Calculated properties

RhNiZn$_{2}$ [P4/mmm, #123] | DFT (r2SCAN) | lattice constant a 4.078 Å | lattice constant c 3.010 Å | density 9.700 g/cm³ | mean distance to the nearest neighbour 2.534 Å
InBr$_{3}$ [C2/m, #12] | rVV10 | formation energy -1.09 eV/atom; vs experimental value: formation enthalpy = -411.1 kJ/mol, or -1.065 eV/atom (298 K)
Ag$_{2}$Ga$_{2}$S$_{3}$Te [C2, #5], +1.5% biaxial strain in the (010) plane | DFT (r2SCAN) | energy relative to the unstrained cell 2.053 meV/atom | mean in-plane stress, positive in tension 0.926 GPa
Sr3BaS4 [Pm-3m] | DFT (r2SCAN) | static dielectric constant 11.9
Sr3GeO [Imma] | DFT (LDA) (remark: doubtful: it includes the strain energy of another functional's geometry) | formation energy -1.63 eV/atom
Ca$_{3}$BeN$_{2}$O [P4/mmm, #123] | DFT (r2SCAN) | mean electron effective mass 0.38 m_e
Al5P2As3 [C2] | DFT (r2SCAN) | hole mass (harmonic mean over directions) 0.309 m_e
SrAg5 [F-43m], on the lattice of CaAg5 | MN15-L | density of states within about 0.2 eV of the Fermi level 0.508 states/eV per atom
rhombohedral KNbO$_{3}$ [R3m, #160], +1% biaxial strain in the (0001) plane | DFT (r2SCAN) | lowest optical phonon at the zone centre (negative if imaginary) 175.7 cm⁻¹ | mean electronic relative permittivity 4.769 | long-wavelength refractive index (mean over directions) 2.184 | birefringence (extraordinary less ordinary index) -0.120; vs experimental value: unstrained KNbO3 (Amm2): electronic permittivity = 4.69, refractive index = 2.33 (at 633 nm), size of the birefringence = 0.1478 (single crystal)
AgAuTlBiCl6 [R3] | DFT (r2SCAN) | volume 29.1 Å³/atom
InAl$_{2}$GaP$_{2}$Sb$_{2}$ [Pm, #6] | DFT (PBEsol) | shear modulus (Hill average) 32.20 GPa | Young's modulus (Hill average) 82.40 GPa | Poisson's ratio (Hill average) 0.280 | Vickers hardness (empirical estimate) 4.862 GPa | longitudinal speed of sound in a polycrystal 4.884 km/s
La2NSeF [C2/m] | DFT (PBEsol) | shear modulus (Hill average) 30.32 GPa | Young's modulus (Hill average) 78.40 GPa | Poisson's ratio (Hill average) 0.293 | longitudinal speed of sound in a polycrystal 4.141 km/s | transverse speed of sound in a polycrystal 2.241 km/s | elastic Debye temperature 268.0 K